Calculated properties

We ran WC on GaAl5P5As (Cm) (remark: doubtful: it includes the strain energy of another functional's geometry) and found that its formation energy per atom is -0.54 eV/atom.

We ran r²SCAN+D3(BJ) on C1 Lu8 Si5 (I-4, tetragonal) (on the lattice of Sc8Si5C) and found that its DOS within ~0.4 eV of E_F is 0.306 states/eV per atom.

We ran GFN1-xTB (tight binding) on ordered GaP0.8Sb0.2 (Cm, monoclinic) and found that its Debye temperature from elastic constants is 334.5 K.

When Al1 As2 In5 Sb4 (P3m1, trigonal) (+2% biaxial strain in the (0001) plane) is calculated with B3PW91, the theoretical minimum direct band gap is 0.424 eV.

When Ba2 Zn3 (Immm, orthorhombic) is calculated with r²SCAN+D4, the theoretical band gap E_g is 0.00 eV.

When Cu7 Ge1 (Fm-3m, cubic) is calculated with PBEsol, the minimum optical phonon frequency ω_min at the Γ point (imaginary modes negative) is 100.2 cm^-1, the electron-phonon coupling constant λ is 0.183 and the conduction-electron mean free path at 300 K is 20.69 nm.

When Ba2Ca2SiGeSe8 (Pm) is calculated with PBEsol, the minimum optical phonon frequency ω_min at the Γ point (imaginary modes negative) is -51.04 cm^-1, the average electronic part of the relative permittivity is 6.364 and the n_avg (long-wavelength limit, mean over directions) is 2.523.

When Cd1 O2 Sr1 (R-3m, rhombohedral) is calculated with rMGGAC, the theoretical minimum direct band gap is 2.916 eV.

When Au2 Lu1 Mg1 Zn2 (P-3m1, trigonal) (on the lattice of MgLaAu2Zn2) is calculated with PBEsol, the ρ_0λ along c is 14.01 10⁻¹⁶ Ω m².

We ran HSE06 on La1 Li1 S2 (P-3m1, trigonal) and found that its calculated density is 3.659 g/cm³, its avg. NN distance r_NN is 2.875 Å, its lattice parameter a is 4.059 Å, its c is 6.679 Å and its average La-site bond length (6 nearest neighbors) is 2.883 Å.

We ran PBEsol on Al7As5Sb2 (R3m) and found that its bulk modulus B_0 is 65 GPa.

We ran r²SCAN+D3(BJ)-ATM on K2SeS (P63mc) (+4.5% biaxial strain in the (0001) plane) and found that its energy relative to the unstrained structure is 18.20 meV atom⁻¹ and its ⟨σ_∥⟩ (tension positive) is 1.943 GPa.